First-principles data

ordered Mg0.4Cd0.2Zn0.4Se (space group Imm2), (100) face, 6.2 Å film by HSE06 => conduction band minimum below the vacuum level 3.35 eV
TlKO2 (space group R-3m), (11-20) face, 3.4 Å film by HISS => conduction band minimum below the vacuum level 2.21 eV